Calculated properties

clean Mo(110) surface, reaction Mo(PhEt)2 → C16H19Mo* + H* (by C-H scission; Mo(PhEt)2 = bis(ethylbenzene)molybdenum) at a full inhibitor layer of (dimethylamino)trimethylsilane (bound by SiMe3(NMe2) → SiC5H14N* + ½ H2; 2.0 per nm²), less one molecule per cell,, cell footprint 1.54 nm² / r²SCAN+rVV10 / atoms-in-molecules (AIM) charge of the reacting Mo atom at the transition state 0.30 e / atoms-in-molecules (AIM) charge of the reacting C atom at the transition state -0.39 e / atoms-in-molecules (AIM) charge of the reacting H atom at the transition state -0.17 e
bare W(110), reaction MoOCl4 → MoOCl3* + Cl* at a full inhibitor layer of (dimethylamino)trimethylsilane (bound by SiMe3(NMe2) → SiC5H14N* + ½ H2; 2.0 per nm²), 1.48 nm² cell / r²SCAN+rVV10 (remark: the inhibitors move aside, over an unknown barrier) / atoms-in-molecules (AIM) charge of the reacting Mo atom at the transition state 1.24 e / atoms-in-molecules (AIM) charge of the reacting Cl atom at the transition state -0.63 e
clean Pt(111) surface, reaction MoO2Cl2 → MoO2Cl* + Cl* at a full inhibitor layer of 3-hexyne (bound by hexyne → C6H9* + ½ H2; 3.0 per nm²), cell footprint 1.67 nm² / r²SCAN+rVV10 (remark: an unconfirmed saddle) / atoms-in-molecules (AIM) charge of the reacting Mo atom at the transition state 2.17 e / atoms-in-molecules (AIM) charge of the reacting Cl atom at the transition state -0.47 e
amorphous SiO2 with 4.1 OH per nm², reaction O-H* + MoCl5 → O-MoCl4* + HCl at a full inhibitor layer of butanoic acid (bound by nPrCOOH + OH* → C4H7O2* + H2O; 3.4 per nm²), less one molecule per cell,, 1.45 nm² cell / r²SCAN+rVV10 (remark: an unconfirmed saddle; one patch of a glass that a learned potential made; the slab has a lower form) / atoms-in-molecules (AIM) charge of the reacting Mo atom at the transition state 2.20 e / atoms-in-molecules (AIM) charge of the reacting Cl atom at the transition state -0.35 e
bare (010) face of alpha-phase MoO₃, ligand transfer O* + COF2 → O-COF* + F*, which hands F to a top Mo atom (originally bonded to 6 O), simulation cell with a 1.29 nm² cross-section parallel to the surface / r²SCAN+rVV10 (remark: the slab may be too thin) / atomic charge of the reacting Mo atom at the transition state from Bader analysis 2.84 e / atomic charge of the reacting O atom at the transition state from Bader analysis -0.81 e / atomic charge of the reacting C atom at the transition state from Bader analysis 2.30 e / atomic charge of the reacting F atom at the transition state from Bader analysis -0.61 e
clean Cu(111) surface, reaction Mo(cht)(CO)3 → Mo(cht)(CO)2* + CO* (Mo(cht)(CO)3 = tricarbonyl(cycloheptatriene)molybdenum), cell footprint 0.88 nm² / r²SCAN+rVV10 / atoms-in-molecules (AIM) charge of the reacting Mo atom at the transition state 1.23 e / atoms-in-molecules (AIM) charge of the reacting C atom at the transition state 0.82 e